Simulation summary

Formula & System & Theory & Remark & Result \\
\hline
amorphous In-Zn oxide (In:Zn = 1:1) & O atom (bonded to 4 Zn; 3.16 Å from the defect) at interstitial H (charge -1; as H on metal; nearest metals In at 1.8 Å, Zn at 2.3 Å, Zn at 2.7 Å, Zn at 2.9 Å and Zn at 3.0 Å) & LAK on r2SCAN geometries & such values missed their lab check; a learned potential made the glass; usually not the lowest form at this charge; includes a lasting rearrangement of the glass & ¹⁷O quadrupole coupling constant (C_Q) -1.74 MHz \\
amorphous InGaZnO$_4$ & O atom (bonded to 2 In and 2 Zn; 2.86 Å from the defect) at an O vacancy holding one H (charge +1; as H on metal; the missing O was bonded to 1 In, 1 Ga and 2 Zn; nearest metals Zn at 2.1 Å, Ga at 2.1 Å, In at 2.1 Å, Zn at 2.3 Å and Zn at 3.3 Å) & r²SCAN & such values missed their lab check; a learned potential made the glass; the sign means little, as η is near 1 & ¹⁷O quadrupole coupling constant (C_Q) -1.88 MHz; EFG asymmetry parameter η 0.94 \\
amorphous InGaZnO_x (In/Ga/Zn molar ratio 4/2/3) & O atom (bonded to 2 Ga and 2 Zn; 3.75 Å from the defect) at an O vacancy (charge +2; the missing O was bonded to 2 In, 1 Ga and 1 Zn; nearest metals Ga at 2.0 Å, In at 2.1 Å, In at 2.5 Å, Zn at 2.6 Å and Zn at 3.2 Å) & HSE06 on r2SCAN geometries & such values missed their lab check; a learned potential made the glass & ¹⁷O quadrupole coupling constant (C_Q) -2.67 MHz \\
amorphous InGaZnO_x (In/Ga/Zn molar ratio 2/1/1) & O atom (bonded to 1 In and 2 Ga; 2.85 Å from the defect) at an O vacancy (charge 0; the missing O was bonded to 1 In, 1 Ga and 1 Zn; nearest metals Ga at 1.4 Å, In at 1.8 Å, Zn at 2.0 Å, In at 3.6 Å and In at 3.8 Å) & LAK on r2SCAN geometries & such values missed their lab check; a learned potential made the glass & ¹⁷O quadrupole coupling constant (C_Q) 4.56 MHz \\
amorphous oxide of In and Zn in the atomic ratio 1:5 & O atom (bonded to 4 Zn; 3.40 Å from the defect) at interstitial H (charge -1; as a hydroxyl; nearest metals Zn at 2.4 Å, Zn at 2.5 Å, Zn at 2.5 Å, Zn at 2.6 Å and Zn at 2.7 Å) & HSE06 on r2SCAN geometries & such values missed their lab check; a learned potential made the glass; metals trap two of the electrons, and in HSE06 such forms are almost never as stable as charge +1; includes a lasting rearrangement of the glass & ¹⁷O quadrupole coupling constant (C_Q) -2.12 MHz \\
amorphous InGaZnO_x (In/Ga/Zn molar ratio 3/1/2) & O atom (bonded to 1 Ga and 2 Zn; to 1 In, 1 Ga and 2 Zn without the defect; 1.51 Å from the defect) at interstitial H (charge -1; as a hydroxyl; nearest metals Zn at 2.5 Å, Ga at 2.6 Å, Zn at 2.6 Å, Zn at 2.6 Å and In at 2.7 Å) & LAK on r2SCAN geometries & such values missed their lab check; a learned potential made the glass; it may ionize in a larger cell; metals trap two of the electrons, and in HSE06 such forms are almost never as stable as charge +1; includes a lasting rearrangement of the glass; the sign means little, as η is near 1 & ¹⁷O quadrupole coupling constant (C_Q) -2.93 MHz \\
amorphous In-Ga oxide (In:Ga = 2:1) & O atom (bonded to 1 In and 2 Ga; 3.04 Å from the defect) at an O vacancy holding one H (charge +1; as H on metal; the missing O was bonded to 2 In and 1 Ga; nearest metals In at 1.9 Å, In at 2.1 Å, Ga at 2.6 Å, Ga at 3.1 Å and Ga at 3.3 Å) & r²SCAN & such values missed their lab check; a learned potential made the glass & ¹⁷O quadrupole coupling constant (C_Q) 5.28 MHz; EFG asymmetry parameter η 0.27 \\
amorphous InGaZnO_x (In/Ga/Zn molar ratio 1/4/1) & O atom (bonded to 2 Ga and 1 Zn; 2.82 Å from the defect) at interstitial H (charge +1; as a hydroxyl; nearest metals Ga at 2.3 Å, Zn at 2.5 Å, Ga at 2.5 Å, Ga at 2.5 Å and Zn at 2.8 Å) & r²SCAN & such values missed their lab check; a learned potential made the glass & ¹⁷O quadrupole coupling constant (C_Q) 4.47 MHz; EFG asymmetry parameter η 0.76 \\
amorphous oxide of Ga and Zn in the atomic ratio 5:1 & O atom (bonded to 3 Ga; 2.36 Å from the defect) at interstitial H (charge -1; as H on metal; nearest metals Ga at 1.6 Å, Ga at 2.4 Å, Ga at 2.9 Å, Ga at 3.0 Å and Zn at 3.1 Å) & r²SCAN & such values missed their lab check; a learned potential made the glass; usually not the lowest form at this charge; the sign means little, as η is near 1 & ¹⁷O quadrupole coupling constant (C_Q) 5.99 MHz; EFG asymmetry parameter η 0.91 \\
amorphous In-Ga oxide (In:Ga = 1:1) & O atom (bonded to 2 In and 2 Ga; to 1 In and 2 Ga without the defect; 2.94 Å from the defect) at an O vacancy holding one H (charge +1; as H on metal; the missing O was bonded to 3 In; nearest metals In at 2.0 Å, In at 2.2 Å, In at 2.5 Å, Ga at 3.4 Å and In at 3.4 Å) & LAK on r2SCAN geometries & such values missed their lab check; a learned potential made the glass & ¹⁷O quadrupole coupling constant (C_Q) -2.51 MHz \\
amorphous In$_2$O$_3$ & O atom (of a hydroxyl; neighbours In at 2.24 Å (which has 6 O), In at 2.27 Å (6 O); H at 0.985 Å; 0.99 Å from the defect) at interstitial H (charge -1; as a hydroxyl; nearest metals In at 2.6 Å, In at 2.7 Å, In at 3.0 Å, In at 3.1 Å and In at 3.2 Å) & LAK on r2SCAN geometries & such values missed their lab check; a learned potential made the glass; it may ionize in a larger cell; metals trap two of the electrons, and in HSE06 such forms are almost never as stable as charge +1; includes a lasting rearrangement of the glass & ¹⁷O quadrupole coupling constant (C_Q) -5.54 MHz; EFG asymmetry parameter η 0.47 \\
amorphous InGaZnO_x (In/Ga/Zn molar ratio 2/2/1) & O atom (bonded to 2 In, 1 Ga and 1 Zn at 1.92 to 2.37 Å), defect-free, quenched sample 7 & r²SCAN & such values missed their lab check; a learned potential made the glass & ¹⁷O quadrupole coupling constant (C_Q) 3.53 MHz; EFG asymmetry parameter η 0.86 \\
amorphous InGaZnO_x (In/Ga/Zn molar ratio 1/3/6) & O atom (bonded to 1 Ga and 2 Zn; 1.71 Å from the defect) at interstitial H (charge +1; as a hydroxyl; nearest metals Zn at 2.4 Å, Ga at 2.4 Å, Ga at 2.5 Å, Ga at 2.5 Å and Zn at 2.6 Å) & r²SCAN & such values missed their lab check; a learned potential made the glass; includes a lasting rearrangement of the glass & ¹⁷O quadrupole coupling constant (C_Q) 5.00 MHz; EFG asymmetry parameter η 0.44 \\
amorphous oxide of Ga and Zn in the atomic ratio 1:5 & O atom (bonded to 4 Zn; 2.98 Å from the defect) at an O vacancy holding one H (charge +1; as H on metal; the missing O was bonded to 4 Zn; nearest metals Zn at 1.8 Å, Zn at 1.9 Å, Zn at 1.9 Å, Zn at 2.7 Å and Ga at 3.8 Å) & r²SCAN & such values missed their lab check; a learned potential made the glass & ¹⁷O quadrupole coupling constant (C_Q) -2.02 MHz; EFG asymmetry parameter η 0.65 \\
amorphous InGaZnO_x (In/Ga/Zn molar ratio 3/1/1) & O atom (bonded to 2 In and 1 Ga; 3.29 Å from the defect) at an O vacancy holding two H (charge +2; as one H on metal and a hydroxyl; the missing O was bonded to 3 In and 1 Ga; nearest metals Ga at 1.7 Å, In at 2.3 Å, In at 2.6 Å, In at 2.9 Å and In at 3.3 Å) & HSE06 on r2SCAN geometries & such values missed their lab check; a learned potential made the glass & ¹⁷O quadrupole coupling constant (C_Q) 6.12 MHz \\
amorphous oxide of Ga and Zn in the atomic ratio 1:2 & O atom (neighbours Zn at 1.92 Å (which has 4 O), Zn at 1.99 Å (3 O), Zn at 1.99 Å (5 O), Zn at 2.04 Å (4 O); 2.59 Å from the defect) at interstitial H (charge -1; as H on metal; nearest metals Zn at 1.7 Å, Zn at 1.7 Å, Zn at 2.6 Å, Ga at 2.6 Å and Zn at 3.4 Å) & HSE06 on r2SCAN geometries & such values missed their lab check; a learned potential made the glass; usually not the lowest form at this charge & ¹⁷O quadrupole coupling constant (C_Q) 3.03 MHz; EFG asymmetry parameter η 0.40 \\
amorphous InGaZnO_x (In/Ga/Zn molar ratio 5/1/6) & O atom (of a hydroxyl; neighbours Zn at 2.10 Å (which has 4 O), In at 2.25 Å (6 O), In at 2.32 Å (6 O); H at 0.973 Å; 0.97 Å from the defect) at interstitial H (charge +1; as a hydroxyl; nearest metals Zn at 2.3 Å, Zn at 2.5 Å, In at 2.5 Å, In at 2.7 Å and In at 2.9 Å) & LAK on r2SCAN geometries & such values missed their lab check; a learned potential made the glass & ¹⁷O quadrupole coupling constant (C_Q) -6.80 MHz; EFG asymmetry parameter η 0.28 \\
amorphous InGaZnO_x (In/Ga/Zn molar ratio 1/1/2) & O atom (bonded to 1 Ga and 3 Zn; 3.92 Å from the defect) at interstitial H (charge +1; as a hydroxyl; nearest metals Ga at 2.3 Å, Zn at 2.4 Å, Zn at 2.5 Å, Zn at 2.6 Å and In at 3.1 Å) & HSE06 on r2SCAN geometries & such values missed their lab check; a learned potential made the glass & ¹⁷O quadrupole coupling constant (C_Q) 3.33 MHz \\
amorphous oxide of In and Zn in the atomic ratio 1:3 & O atom (bonded to 1 In and 3 Zn; 3.69 Å from the defect) at interstitial H (charge +1; as a hydroxyl; nearest metals Zn at 2.5 Å, Zn at 2.5 Å, Zn at 2.6 Å, Zn at 2.6 Å and Zn at 2.6 Å) & HSE06 on r2SCAN geometries & such values missed their lab check; a learned potential made the glass; includes a lasting rearrangement of the glass & ¹⁷O quadrupole coupling constant (C_Q) 2.48 MHz \\
amorphous In-Zn oxide (In:Zn = 2:1) & O atom (bonded to 3 In and 1 Zn; 3.98 Å from the defect) at interstitial H (charge -1; as a hydroxyl; nearest metals Zn at 2.2 Å, In at 2.6 Å, Zn at 2.9 Å, In at 3.1 Å and In at 3.1 Å) & r²SCAN & such values missed their lab check; a learned potential made the glass; the structure isn't a minimum in HSE06; it may ionize in a larger cell; metals trap two of the electrons, and in HSE06 such forms are almost never as stable as charge +1; includes a lasting rearrangement of the glass; the sign means little, as η is near 1 & ¹⁷O quadrupole coupling constant (C_Q) 2.60 MHz; EFG asymmetry parameter η 0.96 \\
amorphous In-Ga oxide (In:Ga = 1:2) & O atom (bonded to 2 In and 2 Ga at 1.92 to 2.32 Å), defect-free, quenched sample 2 & HSE06 on r2SCAN geometries & such values missed their lab check; a learned potential made the glass & ¹⁷O quadrupole coupling constant (C_Q) 3.52 MHz \\
amorphous Ga$_2$O$_3$ & O atom (bonded to 3 Ga; 3.01 Å from the defect) at interstitial H (charge +1; as a hydroxyl; nearest metals Ga at 2.4 Å, Ga at 2.5 Å, Ga at 2.5 Å, Ga at 2.7 Å and Ga at 2.8 Å) & LAK on r2SCAN geometries & such values missed their lab check; a learned potential made the glass & ¹⁷O quadrupole coupling constant (C_Q) 4.20 MHz \\